{"formula": "LaSc2Zn", "sg": "P4mm", "xc": "PET-OMat-S (machine-learned potential)", "atomic volume [A^3/atom]": 25}